Calculated properties

compound	system	functional	remark	result
amorphous oxide of Ga and Zn in the atomic ratio 5:1	O atom (bonded to 3 Ga; to 2 Ga without the defect; 2.56 Å from the defect) at an O vacancy with one H 2.1 Å away (charge -1; as H on metal; the missing O was bonded to 3 Ga; the metals nearest to the vacant site are Ga at 1.5 Å, Ga at 1.6 Å, Ga at 2.1 Å, Ga at 3.2 Å and Zn at 3.3 Å)	HSE06 on r2SCAN geometries	such values missed their lab check; a learned potential made the glass; metals trap two of the electrons	¹⁷O quadrupole coupling C_Q (eQV_zz/h) 5.26 MHz
amorphous oxide of Ga and Zn in the atomic ratio 1:5	O atom (bonded to 1 Ga and 2 Zn; 3.38 Å from the defect) at interstitial H (charge +1; as a hydroxyl; nearest metals Zn at 2.3 Å, Zn at 2.4 Å, Zn at 2.4 Å, Ga at 2.6 Å and Zn at 3.1 Å)	HSE06 on r2SCAN geometries	such values missed their lab check; a learned potential made the glass; includes a lasting rearrangement of the glass	¹⁷O quadrupole coupling C_Q (eQV_zz/h) 4.80 MHz
In-Ga-Zn oxide (amorphous, 5:1:3 metal atomic ratio)	O atom (bonded to 2 In and 2 Zn; 2.99 Å from the defect) at an O vacancy with one H 3.0 Å away (charge -1; as H on metal; the missing O was bonded to 1 Ga and 2 Zn; the metals nearest to the vacant site are Ga at 1.6 Å, Zn at 1.7 Å, Zn at 2.0 Å, Zn at 3.0 Å and Zn at 3.2 Å)	HSE06 on r2SCAN geometries	such values missed their lab check; a learned potential made the glass; it may ionize in a larger cell; metals trap two of the electrons, and in HSE06 such forms are almost never as stable as charge +1	¹⁷O quadrupole coupling C_Q (eQV_zz/h) 1.65 MHz
In-Ga-Zn oxide (amorphous, 3:1:1 metal atomic ratio)	O atom (bonded to 2 In, 1 Ga and 1 Zn; 3.78 Å from the defect) at an O vacancy with one H 2.8 Å away (charge -1; as H on metal; the missing O was bonded to 3 In; the metals nearest to the vacant site are In at 1.6 Å, In at 1.8 Å, In at 2.3 Å, In at 3.2 Å and Ga at 3.6 Å)	LAK on r2SCAN geometries	such values missed their lab check; a learned potential made the glass; it may ionize in a larger cell; metals trap two of the electrons, and in HSE06 such forms are almost never as stable as charge +1	¹⁷O quadrupole coupling C_Q (eQV_zz/h) 1.69 MHz
amorphous In-Ga-Zn oxide (In:Ga:Zn = 1:2:1)	O atom (bonded to 1 In, 1 Ga and 1 Zn; 3.16 Å from the defect) at interstitial H (charge +1; as a hydroxyl; nearest metals Zn at 2.2 Å, Zn at 2.6 Å, Ga at 2.7 Å, Ga at 2.8 Å and In at 2.9 Å)	LAK on r2SCAN geometries	such values missed their lab check; a learned potential made the glass	¹⁷O quadrupole coupling C_Q (eQV_zz/h) 4.17 MHz
In-Ga-Zn oxide (amorphous, 4:1:1 metal atomic ratio)	O atom (bonded to 2 In and 1 Ga; 3.83 Å from the defect) at interstitial H (charge +1; as a hydroxyl; nearest metals In at 2.4 Å, In at 2.6 Å, In at 2.7 Å, Ga at 2.8 Å and Ga at 2.8 Å)	LAK on r2SCAN geometries	such values missed their lab check; a learned potential made the glass; includes a lasting rearrangement of the glass	¹⁷O quadrupole coupling C_Q (eQV_zz/h) 4.93 MHz
amorphous oxide of Ga and Zn in the atomic ratio 2:1	O atom (neighbours Ga at 1.86 Å (which has 4 O), Zn at 1.95 Å (3 O), Zn at 2.10 Å (4 O), Zn at 2.13 Å (4 O); 2.48 Å from the defect) at an O vacancy holding one H (charge +1; as H on metal; the missing O was bonded to 2 Ga and 1 Zn; nearest metals Zn at 1.9 Å, Ga at 2.0 Å, Ga at 2.5 Å, Ga at 3.1 Å and Ga at 3.2 Å)	HSE06 on r2SCAN geometries	such values missed their lab check; a learned potential made the glass	¹⁷O quadrupole coupling C_Q (eQV_zz/h) -3.16 MHz; η (EFG) 0.58
amorphous oxide of Ga and Zn in the atomic ratio 1:2	O atom (bonded to 1 Ga and 2 Zn; 3.27 Å from the defect) at an O vacancy holding one H (charge -1; as H on metal; the missing O was bonded to 3 Ga; nearest metals Ga at 1.5 Å, Ga at 1.9 Å, Ga at 2.0 Å, Zn at 2.5 Å and Zn at 3.4 Å)	LAK on r2SCAN geometries	such values missed their lab check; a learned potential made the glass; it may ionize in a larger cell; metals trap two of the electrons, and in HSE06 such forms are almost never as stable as charge +1	¹⁷O quadrupole coupling C_Q (eQV_zz/h) 4.31 MHz
amorphous oxide of Ga and Zn in the atomic ratio 1:1	O atom (bonded to 3 Ga; 3.12 Å from the defect) at an O vacancy holding one H (charge -1; as H on metal; the missing O was bonded to 2 Ga and 1 Zn; nearest metals Zn at 1.7 Å, Ga at 1.9 Å, Zn at 2.5 Å, Zn at 3.0 Å and Ga at 3.1 Å)	r2SCAN	such values missed their lab check; a learned potential made the glass; metals trap two of the electrons; includes a lasting rearrangement of the glass	¹⁷O quadrupole coupling C_Q (eQV_zz/h) 4.74 MHz; η (EFG) 0.27
amorphous Ga2O3 (a-Ga2O3)	O atom (bonded to 3 Ga at 1.84 to 2.00 Å) (the 3rd highest in coupling of 3 such), defect-free, quenched sample 6	LAK on r2SCAN geometries	such values missed their lab check; a learned potential made the glass	¹⁷O quadrupole coupling C_Q (eQV_zz/h) 4.77 MHz
In-Ga-Zn oxide (amorphous, 3:2:1 metal atomic ratio)	O atom (bonded to 2 In, 1 Ga and 1 Zn; to 2 In and 1 Ga without the defect; 2.81 Å from the defect) at an O vacancy with one H 6.8 Å away (charge +1; as H on metal; the missing O was bonded to 2 In, 1 Ga and 1 Zn; the metals nearest to the vacant site are Zn at 1.9 Å, In at 1.9 Å, Ga at 2.3 Å, In at 2.5 Å and In at 3.4 Å)	LAK on r2SCAN geometries	such values missed their lab check; a learned potential made the glass; includes a lasting rearrangement of the glass	¹⁷O quadrupole coupling C_Q (eQV_zz/h) -2.80 MHz
amorphous oxide of In and Ga in the atomic ratio 1:5	O atom (bonded to 1 In and 2 Ga at 1.84 to 2.13 Å), defect-free, quenched sample 6	LAK on r2SCAN geometries	such values missed their lab check; a learned potential made the glass	¹⁷O quadrupole coupling C_Q (eQV_zz/h) 5.12 MHz